Calculated properties

## tetragonal Hf5Te4 (space group I4/m)
SG4 results
near-Fermi-level density of states (DOS, window half-width ≈ 0.4 eV): 0.579 states/eV per atom

## trirutile-type nickel tantalate, (001) facet, 13.5-Å-thick slab
r²SCAN results
maximum spin magnetic moment on a single atom: 1.698 μ_B

## cubic YAgCuIn (space group F-43m), (110) facet, 4.8-Å-thick slab
DFT-LDA results
near-Fermi-level density of states (DOS, window half-width ≈ 0.2 eV): 0.563 states/eV per atom

## orthorhombic lithium ozonide (space group Imm2), (010) facet, 9.9-Å-thick slab
r²SCAN results
near-Fermi-level density of states (DOS, window half-width ≈ 0.2 eV): 0.192 states/eV per atom

## Ca2YAu2AgIn3 (space group Amm2), (010) surface, 6.8 Å film
r²SCAN results
electron work function: 3.03 eV

## orthorhombic VNbO4 (space group Pbcn), (010) facet, 17.2-Å-thick slab
WC results
remark: doubtful: the cells may differ in a second way, such as a distortion that only some of them made, so their differences needn't come from the stated change
electron work function: 4.41 eV

## monoclinic Si2CSn (space group P2/m)
MS-B86bl results
near-Fermi-level density of states (DOS, window half-width ≈ 0.4 eV): 0.068 states/eV per atom

## rhombohedral CuSn2SeS3 (space group R-3m), neutral C interstitial (C_{i}), supercell of 28 atoms
GGA-PBEsol results
largest atomic shift in the host crystal: 1.507 Å

## orthorhombic La2FePd3As4 (space group C222), Zn-on-Pd substitution (ZnPd) (4-fold site), sublattice concentration 1/9
r²SCAN results
remark: not the ground state
near-Fermi-level density of states (DOS, window half-width ≈ 0.4 eV): 0.491 states/eV per atom
degree of spin polarisation around E_F: -32.34 %
maximum spin magnetic moment on a single atom: 2.765 μ_B

## Ti2CSb (space group P63/mmc)
GGA-PBEsol results
c33: 254.2 GPa
c44: 103.5 GPa
Poisson's ratio (Hill): 0.318
aggregate compressional wave velocity V_P: 5.995 km s⁻¹
polycrystalline transverse sound velocity: 3.099 km s⁻¹
θ_D from the mean sound velocity: 423.2 K

## Ruddlesden-Popper Sr3Fe2O7, H-on-O substitution (HO) (site 1 of 3), sublattice concentration 1/28
GGA-PBEsol results
substitution energy: 2.31 eV

## tetragonal ordered GaAs0.8Sb0.2 (space group I-4m2), (100) facet, 8.1-Å-thick slab
HSE results
electron affinity (EA): 3.73 eV